First-principles data

PBEsol on HSE06 geometries run on wurtzite aluminum nitride, Ti_Al-Si_Al associate, charge -1, spin 3/2, about C1 symmetry, nucleus: Al with 4 N at 1.80 to 1.90 Å, 3.19 Å from the atom with the most spin finished: quadrupole coupling constant C_Q(²⁷Al) = -5.20 MHz, Voronoi spin population of the atom = 0.020 electrons